Simulation summary

Calculations on an In$_{4}$Sb$_{3}$Se(102) slab in I$\bar{4}$2m with RPBE (remark: on (102), next to In and Sb) yield a RPBE activation energy for H$_{2}$ dissociation from the gas phase of 1.226 eV, a RPBE transition-state energy for H$_{2}$ dissociation of 1.23 eV and a DFT-RPBE energy of side-by-side H$_{2}$ dissociation products of 0.55 eV.
With RPBE, we obtain for the (10-12) surface of Fe2Co3Al in P-3m1 (remark: on (10−12), nearest to Co) a RPBE activation energy for H$_{2}$ dissociation from the gas phase of 0.14 eV and a RPBE transition-state energy for H$_{2}$ dissociation of 0.14 eV.
With RPBE, we obtain for a Zr$_{5}$Al$_{2}$C$_{3}$(0001) slab in R$\bar{3}$m (remark: on the Zr side of (0001), nearest to Zr) a RPBE activation energy for H$_{2}$ dissociation from the gas phase of 0.184 eV and a RPBE transition-state energy for H$_{2}$ dissociation of 0.18 eV.
With RPBE, we obtain for a tau-boride Ti$_{2}$Co$_{21}$B$_{6}$(111) slab (remark: on the Co side of (111), nearest to Co) a RPBE activation energy for H$_{2}$ dissociation from the gas phase of 0.20 eV.
With RPBE, we obtain for a PtGeTe(100) slab in P2$_{1}$3 (remark: on (100), next to Pt) a RPBE activation energy for H$_{2}$ dissociation from the gas phase of 0.68 eV, a RPBE transition-state energy for H$_{2}$ dissociation of 0.68 eV and a DFT-RPBE energy of side-by-side H$_{2}$ dissociation products of 0.41 eV.
With RPBE, we obtain for a Pr$_{3}$Cu$_{4}$Sn$_{4}$(011) slab in Immm (remark: on (011), next to Pr and Sn) a RPBE activation energy for H$_{2}$ dissociation from the gas phase of 0.61 eV, a RPBE transition-state energy for H$_{2}$ dissociation of 0.61 eV and a DFT-RPBE energy of side-by-side H$_{2}$ dissociation products of 0.06 eV.
With RPBE, we obtain for the (0001) surface of Pt2ZnIn2 in P-3m1 (remark: on (0001), next to In and Pt) a RPBE activation energy for H$_{2}$ dissociation from the gas phase of 0.74 eV, a RPBE transition-state energy for H$_{2}$ dissociation of 0.74 eV and a DFT-RPBE energy of side-by-side H$_{2}$ dissociation products of 0.19 eV.
With RPBE, we obtain for a Rh$_{2}$In$_{5}$(31$\bar{1}$) slab in C2/m (remark: on (31−1), nearest to Rh) a RPBE activation energy for H$_{2}$ dissociation from the gas phase of 0.302 eV.
With RPBE, we obtain for a Ti$_{5}$CN$_{4}$(10$\bar{1}$10) slab in R$\bar{3}$m (remark: on (1 0 −1 10), next to C and Ti) a RPBE activation energy for H$_{2}$ dissociation from the gas phase of 0.78 eV, a RPBE transition-state energy for H$_{2}$ dissociation of 0.78 eV and a DFT-RPBE energy of side-by-side H$_{2}$ dissociation products of 0.70 eV.
With RPBE, we obtain for the (10-1) surface of Hf6N5 in C2/m (remark: on (10−1), next to Hf) a RPBE activation energy for H$_{2}$ dissociation from the gas phase of 0.42 eV, a RPBE transition-state energy for H$_{2}$ dissociation of 0.42 eV and a DFT-RPBE energy of side-by-side H$_{2}$ dissociation products of -0.82 eV.
Calculations on an ordered Sr$_{0.5}$Ca$_{0.5}$Sn(001) slab in Pmma with RPBE (remark: on the Sr side of (001), next to Sn and Sr) yield a RPBE activation energy for H$_{2}$ dissociation from the gas phase of 0.82 eV, a RPBE transition-state energy for H$_{2}$ dissociation of 0.82 eV and a DFT-RPBE energy of side-by-side H$_{2}$ dissociation products of 0.34 eV.
With RPBE, we obtain for the (100) surface of MgZnSi2As4 in I-4 (remark: on (100), next to Mg and Si) a RPBE activation energy for H$_{2}$ dissociation from the gas phase of 0.662 eV and a RPBE transition-state energy for H$_{2}$ dissociation of 0.66 eV.
Calculations on a HoCr$_{4}$Al$_{8}$(100) slab in I4/mmm with RPBE (remark: on the Al side of (100), nearest to Cr) yield a RPBE activation energy for H$_{2}$ dissociation from the gas phase of 0.106 eV.
With RPBE, we obtain for the (001) surface of BiSc2O2 in I4/mmm (remark: on (001), next to Bi and Sc) a RPBE activation energy for H$_{2}$ dissociation from the gas phase of 0.74 eV and a RPBE transition-state energy for H$_{2}$ dissociation of 0.74 eV.
Calculations on the (10-11) surface of CaRh6Si3As in P-6m2 with RPBE (remark: on the CaRh side of (10−11), nearest to Rh) yield a RPBE activation energy for H$_{2}$ dissociation from the gas phase of 0.02 eV and a RPBE transition-state energy for H$_{2}$ dissociation of 0.02 eV.
Calculations on a chalcopyrite Ga$_{0.5}$Al$_{0.5}$As(110) slab in I$\bar{4}$2d with RPBE (remark: on (110), next to Al and As) yield a RPBE activation energy for H$_{2}$ dissociation from the gas phase of 0.998 eV, a RPBE transition-state energy for H$_{2}$ dissociation of 1.00 eV and a DFT-RPBE energy of side-by-side H$_{2}$ dissociation products of 0.01 eV.
Calculations on a kesterite copper zinc germanium sulfide(100) slab in I$\bar{4}$ with RPBE (remark: on (100), next to Cu and S) yield a RPBE activation energy for H$_{2}$ dissociation from the gas phase of 0.618 eV, a RPBE transition-state energy for H$_{2}$ dissociation of 0.62 eV and a DFT-RPBE energy of side-by-side H$_{2}$ dissociation products of 0.15 eV.
Calculations on a Hf$_{2}$CuAs(10$\bar{1}$) slab in P2$_{1}$/m with RPBE (remark: on (10−1), next to Cu and Hf) yield a RPBE activation energy for H$_{2}$ dissociation from the gas phase of 0.12 eV, a RPBE transition-state energy for H$_{2}$ dissociation of 0.12 eV and a DFT-RPBE energy of side-by-side H$_{2}$ dissociation products of -0.56 eV.
With RPBE, we obtain for the (010) surface of Pd4AlSi in Pmc21 (remark: on (010), next to Pd) a RPBE activation energy for H$_{2}$ dissociation from the gas phase of 0.23 eV, a RPBE transition-state energy for H$_{2}$ dissociation of 0.23 eV and a DFT-RPBE energy of side-by-side H$_{2}$ dissociation products of -0.15 eV.
Calculations on a Cu$_{2}$CdGeTeSe$_{3}$(010) slab in Cm with RPBE (remark: on (010), next to Cu) yield a RPBE activation energy for H$_{2}$ dissociation from the gas phase of 1.01 eV and a RPBE transition-state energy for H$_{2}$ dissociation of 1.01 eV.
Calculations on a Mg$_{2}$PdAg(001) slab in P4/mmm with RPBE (remark: on the Mg side of (001), next to Mg and Pd) yield a RPBE activation energy for H$_{2}$ dissociation from the gas phase of 1.07 eV, a RPBE transition-state energy for H$_{2}$ dissociation of 1.07 eV and a DFT-RPBE energy of side-by-side H$_{2}$ dissociation products of 0.26 eV.
With RPBE, we obtain for a Ni3Ti-type HfPd$_{3}$(0001) slab (remark: on the second side of (0001), next to Pd) a RPBE activation energy for H$_{2}$ dissociation from the gas phase of 0.39 eV and a RPBE transition-state energy for H$_{2}$ dissociation of 0.39 eV.
With RPBE, we obtain for a TiNi$_{6}$Zn$_{5}$(001) slab in P2/m (remark: on (001), nearest to Ni) a RPBE activation energy for H$_{2}$ dissociation from the gas phase of 0.19 eV.